Simulation summary

r2SCAN+rVV10 run on C2H6 on monoclinic HfO2(001) after fluorination to 7.6 bridging F per square nanometre, non-dissociative adsorption, θ = 0.95 nm⁻² (remark: not checked against measurements; one of several forms of this termination; the surface is metastable, as it has a lower form) finished: adsorbate binding energy E_b (more negative = stronger binding) = -0.40 eV
HSE06-D3//r2SCAN+rVV10 run on SiMeCl3 adsorbed on α-cristobalite SiO2(101) with 4.9 single silanols per nm², coverage 0.61 per nm², intact (remark: the same calculation in r2SCAN+rVV10 missed its lab check) finished: adsorbate binding energy E_b (more negative = stronger binding) = -0.57 eV
optB88-vdW//rev-vdW-DF2 run on MoCp(CO)2(NO) adsorbed on Mo(110) precovered with 11.4 H per nm², surface cell area 1.75 nm² (remark: the same calculation in rev-vdW-DF2 missed its lab check on clean surfaces; an adsorbed state may be short-lived) finished: adsorption energy ΔE_ads (exothermic negative) = -5.11 eV
rev-vdW-DF2//r2SCAN+rVV10 run on Zr(NEtMe)4 adsorbed on amorphous Al2O3 with 7.2 OH per nm², coverage 0.45 per nm², intact (remark: not checked against measurements; one small patch, and a learned potential made the glass; the surface is metastable, as it has a lower form; at best metastable, as a reacted form is lower in r2SCAN+rVV10; a bond of the surface opens) finished: adsorbate binding energy E_b (more negative = stronger binding) = -1.57 eV
HSE06-D3//r2SCAN+rVV10 run on Si2Cl6 adsorbed on H-terminated Si(111), with one H on each top Si atom, non-dissociative adsorption, θ = 0.87 nm⁻² (remark: not checked against measurements) finished: adsorbate binding energy E_b (more negative = stronger binding) = -0.49 eV
optB88-vdW//rev-vdW-DF2 run on Ru(EtCp)2 adsorbed on Ru(0001) precovered with 3.8 NH per nm², surface cell area 1.59 nm² (remark: the same calculation in rev-vdW-DF2 missed its lab check on clean surfaces) finished: adsorption energy ΔE_ads (exothermic negative) = -1.05 eV, change in adsorption energy relative to the clean surface (positive = weaker binding) = 0.41 eV
rev-vdW-DF2//r2SCAN+rVV10 run on Hf(MeCp)2Me(OMe) adsorbed on β-Si3N4(0001) with 6.0 NH2 and 6.0 NH per nm², non-dissociative adsorption, θ = 0.67 nm⁻² (remark: not checked against measurements) finished: adsorbate binding energy E_b (more negative = stronger binding) = -0.67 eV
HSE06-D3//r2SCAN+rVV10 run on NH2 on the bare surface of amorphous InGaZnO4, non-dissociative adsorption, θ = 0.86 nm⁻² (remark: not checked against measurements; the gap nearly closes, so it's sensitive to the cell and method; one small patch, and a learned potential made the glass) finished: adsorbate binding energy E_b (more negative = stronger binding) = -1.03 eV